First-principles data

Crystal, Case, Functional, Result
MoSi2, "ledge along [001] on the (110)-oriented surface, C11b structure, unreconstructed, one layer high, from the vicinal (320) surface with terraces 11.3 Å wide", PBEsol, reduction in step energy per period due to relaxation 194 meV; number of extra broken bonds per step period relative to the terraces (3.13 Å cutoff) 6; periodicity L along the step direction 7.82 Å; height difference between adjacent terraces 2.26 Å
NiSi2, "type A step (close-packed edge, {100}-type riser) between (111) terraces, fluorite structure, unreconstructed, terrace ending in a whole Si-Ni-Si layer, one layer high, from the vicinal (335) surface with terraces 12.1 Å wide, lowest-energy edge termination in PBEsol at midway chemical potentials, whose least coordinated atom is Si with 5 neighbours, stoichiometric", PBEsol, reduction in step energy per period due to relaxation 236 meV; number of extra broken bonds per step period relative to the terraces (2.80 Å cutoff) 2.67; periodicity L along the step direction 3.81 Å; height difference between adjacent terraces 3.11 Å